Simulation summary

rVV10 gives monoclinic ThSe2S (Pm) a bulk elastic modulus of 33 GPa. PBE gives orthorhombic Cs2Rb3KBr6 (cesium rubidium potassium bromide) (Cmmm) a bulk elastic modulus of 13 GPa. PBE gives Ta2AsP (Imm2) a bulk elastic modulus of 189 GPa. GFN1-xTB (tight binding) gives monoclinic Al4PAs3 (Pm) a bulk elastic modulus of 68 GPa. PBEsol predicts that tetragonal Pb8Se3STe4 (I4/mmm) has a bulk elastic modulus of 49 GPa. PBE gives rhombohedral Ga5P2As2Sb (R3m) a bulk elastic modulus of 61 GPa. MACE-MPA-0 (machine-learned potential) predicts that monoclinic Lu2TaNbO8 (lutetium tantalum niobium oxide) (P2) has a bulk elastic modulus of 112 GPa. PET-OMAD-S (machine-learned potential) gives TaNbC2 (P-6m2) a bulk elastic modulus of 265 GPa. SevenNet-l3i5 (machine-learned potential) predicts that orthorhombic BaSrCuO3 (barium strontium copper oxide) (Pmmn) has a bulk elastic modulus of 87 GPa. PET-OMat-S (machine-learned potential) gives orthorhombic ZrTaIr2Si2 (zirconium tantalum iridium silicide) (Pmn2_1) a bulk elastic modulus of 223 GPa. PBEsol predicts that monoclinic HfMoNi2Si8 (hafnium molybdenum nickel silicide) (P2/m) has a bulk elastic modulus of 153 GPa. PET-OMAD-S (machine-learned potential) gives tetragonal AuCuAl4 intermetallic (I422) a bulk elastic modulus of 107 GPa.